Formula	Symmetry	System	measured	Functional	Remark	Result
NiCO3 (nickel carbonate)	R-3c, #167	spin-restricted	-	PBEsol	doubtful: it includes the strain energy of another functional's geometry	energy relative to the ferromagnetic start 610.7 meV per Ni atom
Sm2Ni9Zn3	C222, #21	-	-	PBE	-	lattice constant a 4.936 Å; lattice constant b 8.862 Å; lattice constant c 8.847 Å
ZB indium phosphide	-	-	Poisson's ratio = 0.369 (zincblende, single crystal, 300 K, stress and transverse strain within {111} plane, from measured elastic constants, ultrasonic wave velocities), Knoop hardness = 5.25 GPa (sphalerite, H15 load), longitudinal speed of sound = 5.13 km/s (zincblende, 300 K), transverse speed of sound = 3.103 km/s (zincblende, 300 K, one of two shear modes), Debye temperature = 321 K	r²SCAN+rVV10	-	Poisson's ratio (Hill average) 0.288; Vickers hardness (empirical estimate) 5.172 GPa; longitudinal speed of sound in a polycrystal 4.923 km/s; transverse speed of sound in a polycrystal 2.685 km/s; elastic Debye temperature 303.0 K
ScTaO4 (scandium tantalate)	Cmmm, #65	biaxially strained by -1.2% in the (001) plane	-	PBE	-	energy relative to the unstrained cell 4.009 meV/atom; mean in-plane stress, positive in tension -4.131 GPa
HfZr2Nb2N5	R3m, #160	-0.5% [0001] uniaxial strain	-	PBE	-	volume 11.5 Å³/atom
TiCrC2	P4/mmm, #123	-	-	PET-OMat-S (machine-learned potential)	-	formation energy -0.33 eV/atom
ZrNbMo2	P2/m, #10	-	-	PBEsol	-	density of states within about 0.2 eV of the Fermi level 1.069 states/eV per atom
C (carbon)	-	2D form, -3% equibiaxial in-plane strain	-	PBEsol	-	mean distance to the nearest neighbour 1.378 Å; height between the outermost atoms 0.000 Å; shortest distance from C to its first shell of neighbours 1.378 Å; longest distance from C to its first shell of neighbours 1.378 Å
Rb3Cr2O2F7	C2/c, #15	-	-	PBE+U	-	largest spin moment on one atom 2.160 μB
Pb2SbVO6	Amm2, #38	biaxially strained by +2.25% in the (100) plane, cell otherwise fixed	-	PBE	-	energy relative to the unstrained cell 3.193 meV/atom; mean in-plane stress, positive in tension 1.155 GPa
trigonal K1.5Na0.5CrO4	-	pressurized to 3 GPa	K1.5Na0.5CrO4 (P-3m1) at ambient pressure: a = 5.858, c = 7.523 Å; K1.5Na0.5CrO4 (hexagonal, P-3m1) at ambient pressure: density = 2.767 g/cm³	r²SCAN	-	lattice constant a 5.670 Å; lattice constant c 7.348 Å; density 3.021 g/cm³; mean distance to the nearest neighbour 1.900 Å; shortest distance from Na to its first shell of neighbours 2.272 Å; longest distance from Na to its first shell of neighbours 2.272 Å
MgZn2O3	Imm2	-2.4% uniaxial strain along [001]	-	PBEsol	-	volume 11.8 Å³/atom